According to mBEEF, Cu4Sn (space group I4/m, no. 87) ((001) in-plane biaxial strain of +0.8%) has an atomic volume of 13.4 Å^3/atom.

According to r²SCAN, Hg6ZnS2Se5 (space group R3m, no. 160) has an atomic volume of 27.5 Å^3/atom.

According to GGA-PBEsol, BaMgAg2Si (space group I-4m2, no. 119) has an atomic volume of 23.0 Å^3/atom.

At the DFT-LDA level, MgSc2SnO6 (space group R3, no. 146) shows an atomic volume of 11.2 Å^3/atom.

At the SG4 level, Zr4Au (space group I4/mmm, no. 139) shows an atomic volume of 21.1 Å^3/atom.

At the PET-OMat-S (machine-learned potential) level, Mg2Zn3S3Te2 (space group R3m) shows an atomic volume of 25.1 Å^3/atom.

At the DFT-LDA level, IF3 (space group Cmc21) (at 2 GPa) shows an atomic volume of 14.6 Å^3/atom.

At the GGA-PBEsol level, ScAl2N3 (space group Immm, no. 71) shows an atomic volume of 9.4 Å^3/atom.